Calculations on the symmetric tilt Σ3 (112)[1-10] grain boundary in CsCl-type NiAl (pulled along its normal at 0 K with the lateral lattice held, 44-site bicrystal 4.0 Å across at its narrowest with boundaries 13 Å apart, 450 eV cutoff, strain counted from the clean bicrystal's length) with DFT-r2SCAN yield a d(Ni–Ni) of the most-stretched pair at ε = 0% of 2.52 Å and a largest void radius at 0% strain (measured to the nearest nucleus) of 1.8 Å.